{"compound": "Au3Ba4", "space_group": "R-3m", "method": "HSE06 hybrid DFT", "remark": "doubtful: it includes the strain energy of another functional's geometry", "enthalpy of formation [eV atom⁻¹]": -0.58}
{"compound": "Al2BaNb2O10Sr", "space_group": "C2", "method": "r2SCAN meta-GGA", "enthalpy of formation [eV atom⁻¹]": -3.25}
{"compound": "Ti2C", "space_group": "Pnma", "method": "SevenNet-l3i5 (machine-learned potential)", "enthalpy of formation [eV atom⁻¹]": -0.72}
{"compound": "CuGaGeZr6", "space_group": "P-6", "method": "PET-OMat-S (machine-learned potential)", "enthalpy of formation [eV atom⁻¹]": -0.42}
{"compound": "AgCuGa2Te3Se", "space_group": "P1", "method": "HSE06 hybrid DFT", "enthalpy of formation [eV atom⁻¹]": -0.45}
{"compound": "Mg3Pd2RuSn3", "space_group": "P-62m", "method": "vdW-DF2", "remark": "doubtful: it includes the strain energy of another functional's geometry", "enthalpy of formation [eV atom⁻¹]": -0.26}
{"compound": "AlC2STi4", "space_group": "P-6m2", "method": "GAM", "remark": "doubtful: it includes the strain energy of another functional's geometry", "enthalpy of formation [eV atom⁻¹]": -0.53}
{"compound": "Hf3MnN", "space_group": "Cmcm", "method": "PET-OMat-S (machine-learned potential)", "enthalpy of formation [eV atom⁻¹]": -0.84}
{"compound": "CoRhNi4Si6", "space_group": "I4/mmm", "method": "HSE06 hybrid DFT", "remark": "doubtful: it includes the strain energy of another functional's geometry", "enthalpy of formation [eV atom⁻¹]": -0.33}
{"compound": "AlAs2In5P4", "space_group": "P1", "method": "HSE06 hybrid DFT", "enthalpy of formation [eV atom⁻¹]": -0.39}
{"compound": "Hf3N4O2Zr", "space_group": "Amm2", "method": "r2SCAN meta-GGA", "enthalpy of formation [eV atom⁻¹]": -2.50}
{"compound": "Ag2MgSe3SnTe", "space_group": "Cm", "method": "SevenNet-l3i5 (machine-learned potential)", "enthalpy of formation [eV atom⁻¹]": -0.44}
{"compound": "platinum triiodide (PtI3)", "space_group": "C2/c", "experimental value": "PtI3 (phase not stated): formation enthalpy = -36.4 kJ/mol (298 K)", "method": "DFT (PBEsol)", "enthalpy of formation [eV atom⁻¹]": -0.39}
{"compound": "LaPRh", "space_group": "P63/mmc", "method": "MS1", "remark": "doubtful: it includes the strain energy of another functional's geometry", "enthalpy of formation [eV atom⁻¹]": -1.22}
{"compound": "C2LuMn2", "space_group": "Fddd", "method": "r2SCAN+rVV10", "enthalpy of formation [eV atom⁻¹]": -0.29}
{"compound": "AlBa2", "space_group": "P-62m", "method": "r2SCAN+SOC", "enthalpy of formation [eV atom⁻¹]": -0.09}
{"compound": "PdNiSn4", "space_group": "P21/c", "method": "DFT (PBEsol)", "enthalpy of formation [eV atom⁻¹]": -0.23}
{"compound": "Mo2V7W2", "space_group": "C2/m", "method": "PET-OMAD-S (machine-learned potential)", "enthalpy of formation [eV atom⁻¹]": -0.09}
{"compound": "Al2Ga3N2Sb3", "space_group": "Cm", "method": "PET-OMat-S (machine-learned potential)", "enthalpy of formation [eV atom⁻¹]": -0.11}
{"compound": "Sb2SrZn", "space_group": "Pnma", "method": "r2SCAN meta-GGA", "enthalpy of formation [eV atom⁻¹]": -0.68}
{"compound": "GeNi3RuSi", "space_group": "Pm", "method": "MS-PBEl", "remark": "doubtful: it includes the strain energy of another functional's geometry", "enthalpy of formation [eV atom⁻¹]": -0.41}
{"compound": "ordered Hf0.5Ti0.5Se2", "space_group": "C2/m", "system": "ultrathin sheet, 1 layer", "method": "r2SCAN+D3(BJ)", "enthalpy of formation [eV atom⁻¹]": -1.33}
{"compound": "Cl6Fr2Ta", "space_group": "Fm-3m", "method": "HSE06 hybrid DFT", "remark": "doubtful: it includes the strain energy of another functional's geometry", "enthalpy of formation [eV atom⁻¹]": -1.72}
{"compound": "Ag2GeHgSe2Te2", "space_group": "Fmm2", "method": "HSE06 hybrid DFT", "remark": "doubtful: it includes the strain energy of another functional's geometry", "enthalpy of formation [eV atom⁻¹]": -0.23}
{"compound": "Co4Ni2PdPt5", "space_group": "P1", "method": "SevenNet-l3i5 (machine-learned potential)", "enthalpy of formation [eV atom⁻¹]": -0.01}
{"compound": "Cu4Si2Ti3", "space_group": "P-62m", "method": "vdW-DF3-opt2", "remark": "doubtful: it includes the strain energy of another functional's geometry", "enthalpy of formation [eV atom⁻¹]": -0.43}
{"compound": "Al5Co2Ir4Ni2Sc3", "space_group": "Pm", "method": "r2SCAN meta-GGA", "enthalpy of formation [eV atom⁻¹]": -0.84}
{"compound": "CuMnNi2", "space_group": "I4/mmm", "method": "PET-OMat-S (machine-learned potential)", "enthalpy of formation [eV atom⁻¹]": -0.06}
{"compound": "Co4MnPt4", "space_group": "I4/mmm", "method": "HSE06 hybrid DFT", "remark": "doubtful: it includes the strain energy of another functional's geometry", "enthalpy of formation [eV atom⁻¹]": -0.34}
{"compound": "ordered Mg0.5Hg0.5S", "space_group": "Pna21", "method": "PET-OMat-S (machine-learned potential)", "enthalpy of formation [eV atom⁻¹]": -0.77}
{"compound": "Pb4SSe2Te", "space_group": "C2/m", "method": "r2SCAN meta-GGA", "enthalpy of formation [eV atom⁻¹]": -0.62}
{"compound": "cadmium carbodiimide (CdCN2)", "space_group": "I-42d", "method": "WC", "enthalpy of formation [eV atom⁻¹]": 0.08}